Computed values

AlGaAs2 (Cm, monoclinic) by DFT-LDA => energy of mixing from GaAs and AlAs in the P63mc structure 2.909 meV/atom
Al5GaAs6 (P31m, trigonal) by PBE+D3(BJ) (remark: doubtful: it includes the strain energy of another functional's geometry) => energy of mixing from GaAs and AlAs in the P63mc structure 1.742 meV/atom
AlGa3As4 (Cm, monoclinic) by GFN1-xTB (tight binding) => energy of mixing from GaAs and AlAs in the P63mc structure -20.09 meV/atom
Al3GaAs4 (Cm, monoclinic) by MACE-MPA-0 (machine-learned potential) => energy of mixing from GaAs and AlAs in the P63mc structure -1.014 meV/atom
AlGa5As6 (P31m, trigonal) by MS2 => energy of mixing from GaAs and AlAs in the P63mc structure 0.771 meV/atom